With r²SCAN+rVV10, we obtain for the band of the Si-O stretch of OH bonded to Si (mixed with the motion of the slab's own bonds; bend of OH bonded to Si; one mode per cell) at the reacting site after the step O-H* + SiHCl3 → O-SiHCl2* + HCl on SiO2 (amorphous, surface OH: 4.1 nm⁻²) (1.5 nm² cell) (remark: such values missed their lab check in r2SCAN+rVV10; one small patch, and a learned potential made the glass; the product may have lower forms; less sure, as it couples to atoms that were held) a harmonic wavenumber of 954 cm-1 and a harmonic wavenumber with D in place of H of 927 cm-1.

With PBEsol, we obtain for the band of the N-H stretch of weakly hydrogen-bonded NH bonded to two Si (2 modes per cell) at the reacting site before the step N-H* + MoF6 → N-MoF5* + HF on β-Si3N4(0001) with 6.0 NH2 and 6.0 NH per nm² (1.5 nm² cell) (remark: such values missed their lab check in r2SCAN+rVV10) a harmonic wavenumber (intensity-weighted mean) of 3162 cm-1.